{"formula": "vanadium rhenium molybdenum sulfide V2ReMoS8", "sg": "Pmm2", "case": "Mo_{V}⁰ (site 1 of 2), relative to the pure elements, supercell of 24 atoms", "xc": "PET-OMat-S (machine-learned potential)", "remark": "doubtful: it includes the strain energy of another functional's geometry", "formation energy [eV]": -0.04}
{"formula": "Sr10Si10O", "sg": "C2/m", "case": "V_{Si}⁰ (6-fold site), relative to the pure elements, supercell of 42 atoms", "xc": "vdW-DF3-opt2", "remark": "doubtful: it includes the strain energy of another functional's geometry", "formation energy [eV]": 1.56}
{"formula": "intermetallic ZrPtGa", "sg": "P63/mmc", "case": "Zr_{Pt}⁰, relative to the pure elements, supercell of 36 atoms", "xc": "DFT-r2SCAN", "remark": "doubtful", "formation energy [eV]": 2.34}
{"formula": "intermetallic WMo11", "sg": "Immm", "case": "V_{Mo}⁰ (site 5 of 5), 24-site supercell, μ_W at the W-rich limit", "xc": "DFT-r2SCAN", "formation energy [eV]": 3.35}
{"formula": "Ca2Cu3ZnGa4", "sg": "P-4m2", "case": "neutral Zn-on-Ga antisite (site 1 of 3), 30-atom cell, from the pure elements", "xc": "DFT-HSE06", "remark": "doubtful: it includes the strain energy of another functional's geometry", "formation energy [eV]": 0.33}
{"formula": "Ag2CoAlF7", "sg": "Imma", "case": "neutral Ag vacancy (4-fold site), 44-atom cell, from the pure elements", "xc": "r2SCAN+rVV10", "remark": "doubtful: it includes the strain energy of another functional's geometry", "formation energy [eV]": 0.27}
{"formula": "Pt3SnSeS7", "sg": "Cm", "case": "F_{i}⁰, relative to the pure elements, supercell of 24 atoms", "xc": "PET-MAD-S 1.6+D3(BJ) (machine-learned potential)", "formation energy [eV]": -0.95}
{"formula": "intermetallic Mg2ScZn", "sg": "F-43m", "case": "V_{Sc}⁰, relative to the pure elements, supercell of 32 atoms", "xc": "LAK", "remark": "doubtful: it includes the strain energy of another functional's geometry", "formation energy [eV]": -0.32}